Calculated properties

compound, symmetry, case, theory, remark, result
Mg2Hg2Se3Te, R3m, on the lattice of Cd2Hg2Se3Te, revTPSS, -, calculated band-gap energy 0.1 eV
VPbO₂, "R-3m, no. 166", -1% [11-20] uniaxial strain, DFT-LDA, -, density of electronic states g(E) within roughly 0.2 eV on either side of the Fermi level 0.948 states/eV per atom; Fermi velocity averaged over the Fermi surface 2.229 10⁵ m/s; spin polarization near the Fermi level 89.70 %; largest atomic spin magnetic moment 1.669 μB
CdZn5STe2Se3, Cm, -, PET-OMAD-S (machine-learned potential), -, mean atomic volume 25 Å³/atom
PtCu2, Fm-3m, on the lattice of PtAl2, SCAN, -, calculated band-gap energy 0.0 eV
Be₄TeO₃, "P-43m, no. 215", -, HSE, doubtful: it includes the strain energy of another functional's geometry, mixing energy relative to BeTe and BeO in the F-43m structure 796.6 meV/atom
Ti2Mo2Ru, I4/mmm, -, DFT-LDA, doubtful: it includes the strain energy of another functional's geometry, E_form -0.4 eV per atom
ScZrIr2, Cmmm, -, MACE-MPA-0 (machine-learned potential), doubtful: it relaxed to a cell whose proportions differ from the given one's by over 8%, E_form -0.9 eV per atom
MgTiPtPd, F-43m, -, GGA-PBEsol, -, mean atomic volume 15 Å³/atom
D1a WNi₄, -, +2% [100] uniaxial strain, HSE, -, calculated band-gap energy 0.0 eV
AgGa2Zn5, I4/mmm, -, GGA-PBEsol, -, mean atomic volume 15 Å³/atom
Ga₂AlN₂Sb, "P3m1, no. 156", -, HSE, -, mean atomic volume 16 Å³/atom
InGa₇Se₆S₂, "P3m1, no. 156", +1% [11-20] uniaxial strain, rVV10, -, softest optical mode frequency at q = 0 (negative if unstable) 12.26 cm⁻¹